Computed values

At the HSEsol level, tetragonal lanthanum vanadate shows an energy of formation of -3.20 eV per atom.
Measurements on V3O5 (P2/c) find a formation enthalpy of -465 kcal/mol (298 K). According to r2SCAN, high-temperature trivanadium pentoxide has an energy of formation of -2.67 eV per atom.
According to r2SCAN+rVV10, jeppeite (K2Ti6O13) (space group C2/m) has an energy of formation of -3.25 eV per atom.
At the r2SCAN level, rhombohedral Y-Zn-In compound Y4Zn3In (space group R-3m, #166) shows an energy of formation of -0.45 eV per atom.
At the r2SCAN level, tetragonal Tm-Au-Sn compound Tm2Au2Sn (space group P42/mnm, #136) shows an energy of formation of -0.94 eV per atom.
At the HSE06 level, tetragonal NbO(PO4) (niobium oxyphosphate) (space group P4/nmm, #129) shows an energy of formation of -2.58 eV per atom.
At the r2SCANh level, zeolite ABW-type LiZnAsO4·H2O shows an energy of formation of -1.55 eV per atom.
According to r2SCAN, hexagonal Ca-Gd-Bi compound Ca3Gd2Bi3 (space group P63/mcm, #193) has an energy of formation of -0.93 eV per atom.
At the r2SCAN level, tetragonal AlFO3Sr2 (space group P4/nmm, #129) shows an energy of formation of -3.43 eV per atom.
According to r2SCAN, SrNiSn3 (space group I4mm) has an energy of formation of -0.44 eV per atom.
At the HSE06 level, tetragonal STeZn2 (space group P-4m2, #115) shows an energy of formation of -0.73 eV per atom.
At the r2SCAN+U level, trigonal GeNiO6Te (space group P312, #149) shows an energy of formation of -1.43 eV per atom.
According to HSE06, monoclinic Mg2NbN3 (magnesium niobium nitride) (space group P21/c, #14) has an energy of formation of -1.09 eV per atom.
According to r2SCAN+rVV10, monoclinic AgZnInSe3 (silver zinc indium selenide) (space group Cm, #8) has an energy of formation of -0.59 eV per atom.
According to r2SCAN, CaHo6Se8 (space group Fm-3m) has an energy of formation of -2.12 eV per atom.
According to r2SCANh, monoclinic CaHKO4Si (space group P21, #4) has an energy of formation of -2.62 eV per atom.
At the r2SCAN level, trigonal La-Co-Pb compound La9Co2Pb3 (space group P-3m1, #164) shows an energy of formation of -0.45 eV per atom.
At the HSE06 level, tetragonal BrPZn2 (space group I-42d, #122) shows an energy of formation of -0.58 eV per atom.
According to r2SCAN, tetragonal Ge2SiSn (space group I-42d, #122) has an energy of formation of 0.04 eV per atom.
At the r2SCAN level, hexagonal Ho4PbC3 (holmium lead carbide) (space group P63/mmc, #194) shows an energy of formation of -0.44 eV per atom.
According to r2SCAN+rVV10, orthorhombic F2KNO (space group Pnma, #62) has an energy of formation of -1.51 eV per atom.
At the B3LYP level, tetragonal MgBeSn2P4 (magnesium beryllium tin phosphide) (space group I-4, #82) shows an energy of formation of -0.38 eV per atom.
At the r2SCAN level, hexagonal Zr-Sn-Bi compound Zr10Sn3Bi3 (space group P-62m, #189) shows an energy of formation of -0.53 eV per atom.
According to r2SCAN, cubic Hg-Pb compound HgPb7 (space group Fm-3m, #225) has an energy of formation of 0.01 eV per atom.
At the r2SCAN level, columbite-(Fe) (iron(II) niobate) shows an energy of formation of -2.58 eV per atom.
At the r2SCAN level, tetragonal Ce2Ni3ZnSi4 (cerium nickel zinc silicide) (space group P-4m2, #115) shows an energy of formation of -0.76 eV per atom.
At the r2SCAN level, hexagonal Sc10Ga3Sb3 (scandium gallium antimonide) (space group P-62m, #189) shows an energy of formation of -0.81 eV per atom.
At the r2SCAN level, monoclinic V3S4 (trivanadium tetrasulfide) (space group C2/m, #12) shows an energy of formation of -1.30 eV per atom.
At the r2SCAN level, monoclinic Y-Pd-Ga compound Y2PdGa (space group P21/m, #11) shows an energy of formation of -0.80 eV per atom.
According to r2SCAN+rVV10, orthorhombic RbHgCl3 (rubidium mercury chloride) (space group Pnma, #62) has an energy of formation of -1.41 eV per atom.
According to r2SCAN+rVV10, monoclinic Ag2HfTe3 (silver hafnium telluride) (space group C2/m, #12) has an energy of formation of -0.51 eV per atom.
According to r2SCAN, LuPd3 (space group Pm-3m) has an energy of formation of -0.92 eV per atom.